{"formula": "rhombohedral WSTe", "sg": "R3m, rhombohedral", "case": "pressure: 1 GPa", "xc": "DFT (LDA)", "calculated band gap [eV]": 0.44}
{"formula": "tetragonal beryllium cadmium mercury telluride BeCdHg₂Te₄", "sg": "I4̄, tetragonal", "xc": "DFT-HSE06", "calculated band gap [eV]": 1.19}